When Tl2Al4Te9 in P4/m is calculated with r2SCAN+rVV10, the net magnetization is 0.0 μB/atom.

When Li3FeN2 in Ibam is calculated with r2SCAN, the net magnetization is 0.0 μB/atom.